second intermediate in W–O bond cleavage of WO₂(OH)-OWO₂OH (WO₃ cluster model) by H₃PO₄ in water, 1 further explicit water, etchant at 1 mol/L, a path on which the metal first binds the new group; at this point: with the bond whole and a new group other than water on the metal | ωB97M-V/SMD//B3LYP-D4 | W-O Wiberg bond order (bond to the leaving group) 0.81 | intrinsic atomic orbital charge on the central W 2.05 e | intrinsic atomic orbital charge on the leaving O -0.78 e